Calculated properties

A Ni atom occupying a Sn lattice site in rutile SnO₂ [#136] (charge +1, spin 1/2, about C2v symmetry, nucleus: Sn with 6 O at 2.05 to 2.11 Å, 4.13 Å from the atom with the most spin, mean of 4 alike) was studied in HSE (remark: the isotropic part lacks core polarization), where its isotropic ¹¹⁹Sn hyperfine coupling a equals 10.5 MHz and its axial ¹¹⁹Sn hyperfine coupling b (A∥ = a + 2b) equals -0.36 MHz.